BaNi$_3$Se$_4$ [I$\bar{4}$2m] by r2SCAN meta-GGA => mass per unit volume 5.83 g/cm³, energy relative to competing phases 192 meV per atom, E$_{coh}$ 3.93 eV atom⁻¹, DOS at E$_F$ 0.67 per eV per atom
Bi$_5$Sn$_3$Tb [P4/mmm, No. 123] by r2SCAN+rVV10 => mass per unit volume 9.25 g/cm³, energy relative to competing phases 166 meV per atom, DOS at E$_F$ 0.57 per eV per atom
LiLa$_2$Mg$_2$Ge$_3$ [C2/m], no spin by r2SCAN meta-GGA => mass per unit volume 4.86 g/cm³, E$_{coh}$ 3.79 eV atom⁻¹, DOS at E$_F$ 0.034 per eV per atom
Sc$_2$GaN$_3$ [P3m1], no spin by r2SCAN meta-GGA => mass per unit volume 4.88 g/cm³, E$_{coh}$ 5.81 eV atom⁻¹, DOS at E$_F$ 0.101 per eV per atom
scandium(III) telluride [C2/c], no spin by r2SCAN+rVV10 => mass per unit volume 5.29 g/cm³, E$_{coh}$ 4.59 eV atom⁻¹ [experiment: Sc2Te3 (hexagonal): density 5.29 g/cm³ (298 K); Sc2Te3 (phase not stated): cohesive energy 4.38 eV per atom (heats of formation)]
Na$_{10}$CaIn$_8$TiS$_{20}$ [P2] by HSE06 hybrid DFT => mass per unit volume 3.75 g/cm³, energy relative to competing phases 27 meV per atom
LuZn$_3$WN$_5$ [Ima2] by r2SCAN meta-GGA => mass per unit volume 8.35 g/cm³, E$_{coh}$ 4.75 eV atom⁻¹
TeS$_7$ [P2$_1$/c] by r2SCAN+rVV10 => mass per unit volume 2.60 g/cm³, energy relative to competing phases 37 meV per atom, E$_{coh}$ 2.97 eV atom⁻¹
CuAgGe [Pnma] by r2SCAN meta-GGA => mass per unit volume 8.52 g/cm³, E$_{coh}$ 3.37 eV atom⁻¹, DOS at E$_F$ 0.274 per eV per atom
BiPtAlSe₄ [I4/mcm] by r2SCAN+rVV10 => mass per unit volume 7.16 g/cm³, energy relative to competing phases 137 meV per atom, E$_{coh}$ 3.83 eV atom⁻¹
LaWO$_5$ [Cmcm] by r2SCAN+rVV10 => mass per unit volume 7.29 g/cm³, energy relative to competing phases 133 meV per atom, E$_{coh}$ 6.57 eV atom⁻¹
epsilon-iron(III) oxide by r2SCAN+U => mass per unit volume 4.97 g/cm³, energy relative to competing phases 34 meV per atom [experiment: Fe2O3 (α, R-3c): density 5.24 g/cm³ (mineral)]